With DFT (PBEsol), we obtain for WN [F-43m] (at 8 GPa) (remark: doubtful: it includes the strain energy of another functional's geometry) an enthalpy difference with respect to the WC-type structure of 464.9 meV/atom.

With RPBE, we obtain for tungsten monophosphide [P6_3/mmc] (P = 2.5 GPa, initial structure type NiAs) (remark: doubtful: it includes the strain energy of another functional's geometry) an enthalpy difference with respect to the WC-type structure of 69.62 meV/atom.